Calculated properties

optB88-vdW//rev-vdW-DF2 run on Cu(iPr-amd) adsorbed on Al/Cu-terminated η2-CuAl(001) (axes b < c < a), iPr-amd: N,N'-diisopropylacetamidinate (remark: the same calculation in rev-vdW-DF2 missed its lab check on binding energies) finished: harmonic-oscillator adsorption free energy at 10 Pa, 200 °C = -2.84 eV, harmonic-oscillator adsorption free energy at 10 Pa, 300 °C = -2.52 eV, harmonic-oscillator adsorption free energy at 10 Pa, 400 °C = -2.21 eV
DFT (r2SCAN) run on amorphous In2O3, O atom (bonded to 4 In; 3.44 Å from the defect) at interstitial H (charge -1; as a hydroxyl; nearest metals In at 2.5 Å, In at 2.6 Å, In at 2.8 Å, In at 2.9 Å and In at 3.3 Å) (remark: such values missed their lab check; a learned potential made the glass; it may ionize in a larger cell; metals trap two of the electrons, and in HSE06 such forms are almost never as stable as charge +1) finished: C_Q(¹⁷O) = 1.32 MHz, asymmetry parameter η of the electric field gradient tensor = 0.36
r²SCAN+rVV10 run on zinc blende GaN with Zn on 6.25% of the cation sites and W on 2.08% of the cation sites, stress-free, one quasi-random Ga44Zn3WN48 cell finished: ECN of N = 4.0, average bond length l_av of N = 1.946 Å
r²SCAN+rVV10 run on zero-bias junction of FE Hf0.5Zr0.5O2(001) (Pca2_1) with Ti-terminated TiB2(0001) on both sides, 8 cation planes thick, ordered alloy, AlB2-type TiB2 strained to fit the film, abrupt single-domain model, polarization counted from cubic fluorite (remark: this method missed its lab check; a band edge is near the Fermi level in r2SCAN+rVV10, so carriers may spill into the film; includes any change in the interface's bonding) finished: λ_eff of the electrode/film interface = 0.067 Å
hybrid DFT (HSE06) run on monoclinic hafnia, carbon–tin complex (C_{O}–Sn_{Hf}), charge -1, spin 1/2, on the O site with 4 Hf at a mean 2.20 Å, about C1 symmetry, nucleus: O with 4 Hf at 2.14 to 2.23 Å, 2.73 Å from the atom with the most spin (remark: this charge is never the stable one) finished: a_iso(¹⁷O) = -7.10 MHz, anisotropic part b of the ¹⁷O hyperfine interaction (A∥ = a_iso + 2b) = -3.80 MHz, electric quadrupole interaction constant eQV_zz/h of O-17 = -0.77 MHz, η_Q = 0.38, Voronoi atomic spin population ρ = 0.023 electrons, N_s↑ − N_s↓ in the atom's PAW sphere = 0.001 electrons
r²SCAN+rVV10 run on isolated slab with 6 metal-atom layers built from bulk P42/nmc Hf0.5Zr0.5O2 in the (001) orientation, indexed on a 3.6 × 3.6 × 5.2 Å cell, Hf and Zr in alternate planes, with 2 × (O replaced by 2 F) on each face per 26 Å² cell (remark: not checked against measurements; it may have no barrier to the lower form; only metastable) finished: average bond length of 2-fold coordinated surface O = 1.94 Å, mean Bader charge of 2-coordinate oxygen at the surface = -1.15 e
transition-state theory on RPBE//r²SCAN+rVV10 run on β-ZrF4(100) with one ZrF4 adunit, ligand transfer F* + SiCl4 → Cl* + SiFCl3, which hands Cl to the added Zr atom (originally bonded to 6 F; already with 1 Cl in place of as many F), 1.54 nm² cell (remark: r2SCAN+rVV10 missed its lab check on barriers) finished: common logarithm of the reaction frequency per free site in s⁻¹ at 150 °C, gas supplied at 1 Torr = -15.4, common logarithm of the reaction frequency per free site in s⁻¹ at 250 °C, gas supplied at 1 Torr = -12.4, common logarithm of the reaction frequency per free site in s⁻¹ at 350 °C, gas supplied at 1 Torr = -10.4
HSE06 on r²SCAN geometries run on amorphous Ga-Zn-O with Ga:Zn = 1:2, hydroxyl's H at interstitial H (charge +1) (remark: such values missed their lab check, which had only other elements; a learned potential made the glass; most sites include a lasting rearrangement of the glass) finished: avg. absolute ²H QCC (C_Q, 27 sites) = 0.237 MHz, smallest absolute ²H quadrupole coupling constant C_Q among 27 sites = 0.120 MHz, max. absolute ²H QCC (C_Q, 27 sites) = 0.295 MHz, SD (1σ) of abs(C_Q) for ²H over 27 sites = 0.046 MHz, mean magnitude of the ²H quadrupolar coupling constant C_Q over the 7 sites whose O is bonded to 1 Ga and 1 Zn = 0.213 MHz, mean magnitude of the ²H quadrupolar coupling constant C_Q over the 6 sites whose O is bonded to 1 Ga and 2 Zn = 0.208 MHz
detailed balance with unit sticking on optB88-vdW//rev-vdW-DF2 run on Al(CH3)2Cl adsorbed on the Al/Ru-terminated RuAl(110) surface (remark: the same calculation in rev-vdW-DF2 missed its lab check on binding energies; some starts fell apart, so it may be short-lived) finished: desorption rate constant at 200 °C, log10(k/s⁻¹) = -1.6, desorption rate constant at 300 °C, log10(k/s⁻¹) = 1.8, desorption rate constant at 400 °C, log10(k/s⁻¹) = 4.1
G0W0@ωB97X-D3(BJ)//ωB97X-D3(BJ) run on gaseous RhF2(NH2), name: amidodifluororhodium (remark: not checked against measurements; a ground state's spin is unsure) finished: electron binding energy of occupied level 7, numbered downward from the highest with degenerate levels taken together = 11.7 eV, electron binding energy of occupied level 8, numbered downward from the highest with degenerate levels taken together = 13.0 eV, electron binding energy of occupied level 9, numbered downward from the highest with degenerate levels taken together = 13.6 eV, electron binding energy of occupied level 10, numbered downward from the highest with degenerate levels taken together = 13.7 eV, electron binding energy of occupied level 11, numbered downward from the highest with degenerate levels taken together = 14.0 eV, electron binding energy of occupied level 12, numbered downward from the highest with degenerate levels taken together = 14.4 eV
PBEsol ΔSCF on r²SCAN+rVV10 geometries run on hydroxylated wz-ZnO(0001) (5.6 μ-OH nm⁻²), surface O atom (bonded to 2 Zn, and to Sn of the adsorbate; 0.2 Å above the adsorbate-free surface's top heavy atom) beside the adsorbed product of the step O-H* + SnMe(NMe2)3 → O-SnMe(NMe2)2* + HNMe2, coverage 0.92 per nm² (remark: its lab check passed, but had no case like this; the slab has an unscreened polarization field; the slab's own field lowers the top's lines by roughly 0.2 eV against the substrate's; the product may have lower forms) finished: O 1s core ionization energy (relative to the vacuum level of the surface with no adsorbate, calibrated using one experimental peak) = 532.55 eV, O 1s CLS relative to the substrate component = -0.97 eV
PBEsol on HSE06 geometries run on beta-silicon nitride [P63/m], hafnium–silicon complex (Hf_{Si}–Si_{N}), charge 0, spin 1/2, on the N site with 3 Si at a mean 1.74 Å, about C1 symmetry, nucleus: Si with 3 N at 1.71 to 1.88 Å and 1 Si at 2.34 Å, 2.34 Å from the atom with the most spin (remark: the isotropic part lacks core polarization) finished: Fermi-contact hyperfine coupling a for silicon-29 = -17.9 MHz, axial spin-dipolar term b of the ²⁹Si A-tensor (A∥ = a_iso + 2b) = -7.19 MHz
binary-encounter-Bethe (BEB) theory on G0W0 levels//ωB97X-D3(BJ) run on gaseous SiCl3(O2CH), name: trichloro(formato)silane (remark: this method missed its lab check) finished: maximum total electron ionization cross section σ_max = 16.8 Å²
r²SCAN+rVV10 run on single Zr adatom at a close-packed step of Ni(100) (remark: this method missed its lab check on metal adatoms; the adatom is metastable, as it's lower once it enters or rearranges the surface) finished: energy change on adsorbing a free atom at the step's foot (negative if bound) = -7.131 eV
hybrid DFT (HSE06) run on w-aluminum nitride, germanium–zinc complex (Ge_{Al}–Zn_{Al}), charge -1, spin 1/2, about C1 symmetry, nucleus: Al with 4 N at 1.84 to 1.90 Å, 3.21 Å from the atom with the most spin (remark: this charge is never the stable one; the isotropic part lacks core polarization) finished: smallest-magnitude principal component of A(²⁷Al) = 20.2 MHz, intermediate-magnitude principal value of the ²⁷Al hyperfine tensor = 20.4 MHz, principal ²⁷Al hyperfine coupling of largest magnitude = 26.7 MHz
HSE06 on r²SCAN geometries run on amorphous In-Ga-Zn oxide (In:Ga:Zn = 3:1:1), O atom (bonded to 3 In and 1 Ga; 3.01 Å from the defect) at an O vacancy (charge +2; the missing O was bonded to 3 In and 1 Zn; nearest metals In at 2.2 Å, In at 2.4 Å, Zn at 2.7 Å, In at 2.7 Å and Zn at 2.9 Å) (remark: such values missed their lab check; a learned potential made the glass) finished: C_Q(¹⁷O) = 1.30 MHz
DFT (r2SCAN) run on P diffusion along the Σ7 (321)[-111] symmetric tilt grain boundary in fcc Rh (remark: this method missed its lab check) finished: segregation energy, E_seg, with respect to the most stable bulk site in Rh (negative for attraction) = -1.68 eV
hybrid DFT (HSE06) run on hydrogen interstitial (H_i) in a-In-Ga-Zn-O with In:Ga:Zn = 2:1:2, 161-atom sample no. 1, Fermi level at the conduction band minimum, against ½H2 (remark: a learned potential made the glass; the activation energy is too high, to judge by measurements) finished: ΔE_f(min) + ΔE_m(long-range) for charge state +1 = 0.11 eV
r²SCAN on HSE06 geometries run on alpha-quartz silicon dioxide [P3221], nitrogen–sodium complex (N_{O}–Na_{i}), charge +1, spin 1/2, about C1 symmetry, nucleus: O with 2 Si at 1.61 Å, 2.67 Å from the atom with the most spin (remark: in a test radical the isotropic part was over 25% off the all-electron value) finished: a_iso(¹⁷O) = -13.2 MHz, anisotropic part b of the ¹⁷O hyperfine interaction (A∥ = a_iso + 2b) = -5.52 MHz
PBEsol on HSE06 geometries run on HfO2 on In2O3 (both amorphous), O vacancy with 2 N in place of 2 O beside it (charge +5; spin moment 1 μB; 0.7 Å into the amorphous In2O3 from the interface; nearest its centre are Hf at 1.1 Å, O at 1.2 Å and N at 2.1 Å) in a stack (remark: atoms' shifts narrowly missed their lab check; one small model of the interface; includes a wider rearrangement of the stack; an unsure alignment; atoms move off their sites; the defect has rebonded away from its first site) finished: defect-induced initial-state ΔE_B(Hf 4f) for one atom at a distance of 1.1 Å from the defect center = 0.27 eV, defect-induced initial-state ΔE_B(O 1s) for one atom at a distance of 1.2 Å from the defect center = 1.13 eV, defect-induced initial-state ΔE_B(O 1s) for one atom at a distance of 2.4 Å from the defect center = -0.11 eV, defect-induced initial-state ΔE_B(O 1s) for one atom at a distance of 2.6 Å from the defect center = 0.27 eV, initial-state O 1s BE shift due to the defect for the atom with the lower of 2 distinct values 2.7 Å from its center = 1.35 eV, defect-induced O 1s XPS binding energy shift in the initial-state approximation for the one atom of the higher-valued of 2 types located 2.7 Å from the center of the defect = 2.26 eV
LAK ΔSCF on r²SCAN geometries run on amorphous Ga-Zn-O with Ga:Zn = 2:1, O atom (neighbours Ga at 1.84 Å (which has 4 O), Ga at 1.87 Å (4 O), Zn at 1.93 Å (4 O)), defect-free, quenched sample 5 (remark: not checked against measurements; a learned potential made the glass) finished: O 1s BE shift vs. mean O BE of the defect-free film = 0.16 eV
DFT-PBEsol run on clean Si(111)-2 × 2 bearing adatoms, band of the rock of GeH3 bonded to Si (mixed with the motion of the slab's own bonds; 4 modes per cell) at the reacting site after the step Ge2H6(g) → GeH3* + GeH3* (at an adatom and the nearest rest atom (bare Si and bare Si)), 1.5 nm² cell (remark: the product may have lower forms) finished: harmonic band position averaged over modes with intensities as weights = 430 cm-1
DFT (r2SCAN) run on Zn4SeS3 [P-43m], Ge on Se's site, an ordered alloy (remark: this charge state isn't settled) finished: nearest-neighbour distance d_NN of Ge (neighbour: S), charge +4 = 2.37 Å, off-center distance of the Ge dopant, charge state +4 = 1.84 Å
TASK on r²SCAN geometries run on α-Ga2O3 (R-3c) with Ge at 3.12% of the Ga positions and a dopant density of 1.3 × 10²¹ /cm³, periodic array of neutral dopants, at the undoped r2SCAN lattice, no spin-orbit coupling (remark: the same calculation in HSE06 missed its lab check) finished: optical mass for the same number of electrons added to the frozen bands of the undoped host = 0.447 m_e, unscreened plasma frequency ħω_p (rigid-band model of the undoped host, same electron density) = 2.00 eV
hybrid DFT (HSE06) run on β-Ga2O3 [C2/m], Sn on Ga's site next to Zn on Ga's site, charge +1, spin 1/2, on the Ga site with 4 O at a mean 1.84 Å and the Ga site with 6 O at a mean 2.00 Å, about Cs symmetry, nucleus: O with 3 Ga at 1.84 to 1.92 Å, 2.78 Å from the atom with the most spin, mean of 2 alike finished: p-orbital spin population in the atom's PAW sphere = 0.018 electrons
r²SCAN+rVV10 run on tungsten disulphide [P63/mmc], 2H polytype, in shear on (10-10) along [-12-10], other stresses relaxed (remark: past the first instability in r2SCAN+rVV10) finished: W-S bond length (most elongated bond of this type) under a shear strain of 14% = 2.463 Å, W-S bond length (most elongated bond of this type) under a shear strain of 17.5% = 2.476 Å, W-S bond length (most elongated bond of this type) under a shear strain of 21% = 2.487 Å, W-S bond length (most elongated bond of this type) under a shear strain of 24.5% = 2.496 Å, W-S bond length (most elongated bond of this type) under a shear strain of 28% = 2.503 Å
rev-vdW-DF2 run on reaction Ti(CH3)2(NH3)Cp2* → Ti(CH3)(NH3)Cp2* + CH3* on N/Ti-terminated TiN(100) (remark: this method missed its lab check) finished: E_a from the adsorbed reactant = 0.60 eV
HSE06 on r²SCAN geometries run on a-In–Ga–Zn–O with cation ratio In:Ga:Zn = 2:3:1, Zn atom (neighbours O at 1.93, 1.95 and 2.18 Å; H at 1.60 Å; nearest metal Zn at 2.82 Å; 1.6 Å from the defect) at interstitial H (charge -1; as H on metal; nearest metals Zn at 1.6 Å, Zn at 1.8 Å, In at 2.6 Å, Ga at 3.1 Å and Ga at 3.4 Å) (remark: such values missed their lab check; a learned potential made the glass; usually not the lowest form at this charge; includes a lasting rearrangement of the glass) finished: ⁶⁷Zn NMR quadrupolar coupling parameter C_Q = 30.2 MHz, asymmetry parameter η of the electric field gradient tensor = 0.40
r²SCAN+rVV10 run on heterobilayer with HfS2 on top of polar CuInP2Se6, √3×√3 on 1×1 cells, rotated by 30°, the polar layer strained to fit, as the polar layer's dipole switches from away from HfS2 to toward it (remark: not checked against measurements) finished: area-normalized energy change = -0.73 meV/Å^2, electrostatic potential step change, top minus bottom vacuum = 0.710 V, shift of the HfS2 valence band maximum relative to that of the polar layer = -0.315 eV, change in the HfS2 conduction band edge measured from the polar layer's conduction band edge = -0.335 eV, variation of the average electric potential at the HfS2 atomic positions, measured from the corresponding polar-layer average = 0.335 V
HSE06-D3(BJ) on r²SCAN+rVV10 geometries run on bilayer of GaSe-type GaInSe2 (Se-In-Ga-Se from the bottom) on SnSe2 in AbC BccB stacking, sites lettered from the bottom, anions in capitals, strained to a common lattice (remark: not checked against measurements) finished: ΔV (top vacuum − bottom vacuum) = 309.8 mV
r²SCAN+rVV10 run on substitutional Mn (for Al) at the Al3Sc(111)‖BLG coincidence interface, most stable site, one solute atom per 0.87 nm², matched at 3:16 surface cells, rotated by 30°, graphene strained by 1.8% and 1.8% (remark: an idealized interface, with no sites tried inside the graphene) finished: nearest Al neighbour distance from the Mn solute = 2.82 Å, nearest Sc neighbour distance from the Mn solute = 2.92 Å, net atomic charge of the Mn solute (Bader) = -0.37 e, m_Hirshfeld of the Mn solute = 3.79 Bohr magnetons, site volume of the Mn solute from Voronoi tessellation = 16.9 Å³
harmonic transition-state theory on r²SCAN+rVV10//rev-vdW-DF2 run on SiH3N(CH3)2* → SiH2N(CH3)2* + H* on Co/Si-terminated CoSi(100) with 3.4 preadsorbed CH2CHCH2 per nm², 1.17 nm² cell (remark: the same calculation in rev-vdW-DF2 missed its lab check on clean surfaces' barriers; the barrier may be too high, as the path starts above the reactants' lowest state; the layer rearranges into a higher form than its reference, and a lower one may exist; the slab's lower magnetic state isn't used; may be too fast, as any rise to the separated fragments isn't counted) finished: log10 γ (reaction probability per gas-phase collision with the surface, no blocking by the layer, 300 °C) = -0.2